Formula; Space group; Method; Largest atomic magnetic moment [μ_B]; Magnetisation μ_0M [T]; Fermi-level spin polarization magnitude [%]; Energy gain of the FM state over the most stable alternative spin configuration [meV per magnetic atom]
tetragonal MnCo₂Ga₅; No. 131; r²SCAN; 3.73; 0.62; 28; 12